| Compound | Space group | Case | Method | Theoretical widest gap near the Fermi level [eV] | Theoretical gap between filled and empty levels [eV] |
|---|---|---|---|---|---|
| GaInS2Se | No. 8 | As dopant on a S site (next to 1 Ga and 2 In), 1 out of 12 | r2SCAN | 1.010 | 0.000 |